Computed values

| Compound | Space group | Theory | Average high-frequency dielectric constant | Polarization-averaged long-wavelength refractive index | Refractive index difference ne − no |
|---|---|---|---|---|---|
| Na3ScCl6 | R-3 | r²SCAN | 2.677 | 1.636 | 0.039 |